DFT results

With RPBE, we obtain for the Ba$_3$Cd$_2$As$_4$ (010) surface [C2/m] (4.7 Å film) (remark: doubtful: it includes the strain energy of another functional's geometry) a surface energy σ of 0.59 J/m^2.
Calculations on the Ti$_3$MoN$_2$ (100) surface [Imm2] (8.3 Å film) with PBEsol yield a workfunction of 3.62 eV.
Calculations on the HfTi$_3$N$_4$ (010) surface [C2/m] (4.6 Å film) with PBE yield a workfunction of 3.29 eV.
Calculations on Ti$_2$SnSi$_3$O$_{12}$ [P1] with SevenNet-0+D3(BJ) (machine-learned potential) yield a shear modulus (VRH average) of 16.55 GPa, an aggregate Young's modulus Y (VRH) of 38.32 GPa, a highest zone-center phonon frequency of the computed cell of 1068 cm-1, an enthalpy of mixing ΔH$_{mix}$ from the P2 end members TiSiO$_4$ and SnSiO$_4$ of -3.562 meV atom⁻¹, a VRH Poisson's ratio of 0.158 and an aggregate compressional wave velocity V$_P$ of 3.721 km s⁻¹.
With WC, we obtain for the RhCo (10$\bar{1}$0) surface [P6$_3$/mmc] (4.5 Å film) a workfunction of 4.93 eV.
With PBE+D3, we obtain for the Zn$_4$S$_3$Se (11$\bar{2}$0) surface [P3m1] (9.5 Å film) a calculated E$_g$ of 2.49 eV.
Calculations on HfNbTiGeO8 [P222] with PBEsol yield a density ρ of 7.174 g/cm³, a nearest-neighbor distance averaged over all atoms of 1.901 Å, a cell length a of 4.848 Å, a lattice parameter b of 4.921 Å, a lattice parameter c of 5.044 Å and a mean separation ⟨d⟩ between titanium and its 4 closest neighbors of 1.951 Å.
Calculations on the NbSiC$_2$ (10$\bar{1}$0) surface [P6$_3$mc] (5.5 Å film) with r2SCAN yield a surface energy σ of 1.71 J/m^2.
Calculations on the B2 RbBr (110) surface (8.6 Å film) with HSE06 yield a calculated E$_g$ of 4.65 eV. When bulk RbBr (Fm-3m) is measured, the band gap is 7.7 eV (single crystal).
With GFN1-xTB (tight binding), we obtain for B$_4$N$_2$AsP [Pm] a calculated E$_g$ of 0.55 eV.
Calculations on the neutral V$_{N}$ defect (next to 3 Hf and 1 Sn) in Hf$_3$Sn$_3$N$_8$ [R$\bar{3}$m] (28-atom cell, from the pure elements) with PBEsol yield an E$_f$ of 2.28 eV.
With PBE, we obtain for a (001)-oriented film of HfO$_2$ (about 10 Å thick, with Se for the outermost O) a conduction band minimum below the vacuum level of 4.14 eV.
With HSE06, we obtain for the (110) surface of orthorhombic tridymite (SiO2) [C2221] (13.2 Å film) an ionisation energy of 7.61 eV. In the lab, SiO2 (amorphous) shows an ionisation energy of 9.4 eV.
With LDA, we obtain for the neutral V$_{Mo}$ defect in Mo$_3$Al$_2$C [P4$_1$32] (24-atom cell, from the pure elements) (remark: doubtful: it includes the strain energy of another functional's geometry) an E$_f$ of 2.10 eV.
With LAK, we obtain for Nb2MoN3 [P-6m2] (remark: doubtful) an electronic DOS in a window of about ±0.4 eV centered on the Fermi energy of 0.302 states/eV per atom.
With PET-OMat-S (machine-learned potential), we obtain for a neutral Se vacancy (next to 3 Hf) in HfTiSe2Te2 [P3m1] (24-atom cell, from the pure elements) (remark: doubtful: it includes the strain energy of another functional's geometry) an E$_f$ of 3.40 eV.
Calculations on the Zn$_2$SeTe (11$\bar{2}$0) surface [P3m1] (8.4 Å film) with HSE06@PBE yield a calculated E$_g$ of 2.62 eV. Experiment gives bulk ZnSe0.5Te0.5 (alloy, F-43m) a band gap of 2.3 eV.
Calculations on the ZrCuSi$_2$ (100) surface [P4/nmm] (5.5 Å film) with PBEsol yield a surface energy σ of 2.14 J/m^2.
With GFN1-xTB (tight binding), we obtain for W₃ReS₆Se₂ [No. 8] (remark: doubtful: it relaxed to a cell whose proportions differ from the given one's by over 8%) an electronic DOS in a window of about ±0.4 eV centered on the Fermi energy of 0.266 states/eV per atom.
With r2SCAN, we obtain for CsKGe$_2$I$_6$ [R3m] an atomic volume of 44.5 A^3/atom.
With SCAN, we obtain for the SnGeSe$_2$ (110) surface [Cmc2$_1$] (12.5 Å film) (remark: doubtful: it includes the strain energy of another functional's geometry) a surface energy σ of 0.16 J/m^2.
With PBE, we obtain for the As$_{S}$ defect in S [P3$_2$21] (1 in 27) (remark: doubtful) a cell length a of 5.168 Å.
Calculations on the neutral Ti$_{Mo}$ defect in Ti$_2$MoNi [Fm$\bar{3}$m] (32-atom cell) with PBEsol yield an electronic DOS in a window of about ±0.4 eV centered on the Fermi energy of 0.784 states/eV per atom.
Calculations on the In$_{Li}$ defect in LiHg$_3$ [P6$_3$/mmc] (under +1.2% of biaxial strain in the (0001) plane, 1 in 6) with r2SCAN yield an electronic DOS in a window of about ±0.4 eV centered on the Fermi energy of 0.284 states/eV per atom.